Calculations on Y2O3 (R-3c) (-1.6% biaxial strain in the (11-20) plane) with PBE0@PBE yield a theoretical band gap of 6.81 eV. In the lab, unstrained Y2O3 (cubic, Ia-3) shows a band gap of 5.6 eV.
Calculations on Ge2SiN4 (Cc, #9) (ε = -3% along [010], all other strain components zero) with DFT-HSE06 yield a theoretical band gap of 4.50 eV.
With GW (G0W0@PBE), we obtain for BaSrHfTiO6 (Pmm2, #25) (ε_biax = -4.5% in the (001) plane) a theoretical band gap of 4.74 eV.
Calculations on Ba2SrHf3O9 (P-3m1, #164) with HSE06@PBE yield a theoretical band gap of 5.36 eV.
With DFT-PBEsol, we obtain for theta-alumina (strained +1.5% in shear between [010] and [100]) a theoretical band gap of 4.69 eV. As measured, unstrained Al2O3 (θ, C2/m) has a band gap of 7.4 eV.
Calculations on Pb2TiHfO6 (Pmm2, #25) (ε_biax = -3% in the (001) plane) with DFT (LDA) yield a theoretical band gap of 2.14 eV.
Calculations on Al2AsPO8 (P222, #16) with HSE06@PBE yield a theoretical band gap of 5.37 eV.
With DFT-r2SCAN, we obtain for LiSrGaP2 (I-4m2, #119) (fixed LiBaGaP2 cell) a theoretical band gap of 1.19 eV.
Calculations on CdCu5O6 (Cm, #8) with SCAN yield a theoretical band gap of 0.00 eV.
Calculations on LiCaAlP2 (Pmmm, #47) (ε_biax = -0.75% in the (001) plane) with PBEsol+D3 yield a theoretical band gap of 0.00 eV.
Calculations on In2Ga3AsN4 (P1) (+2.4% uniaxial strain along [001], other dimensions held) with HSE06@PBE yield a theoretical band gap of 1.01 eV.
With DFT-PBEsol, we obtain for Ti5NbC3N3 (Cm) (-1.6% uniaxial strain along [100]) a theoretical band gap of 0.00 eV.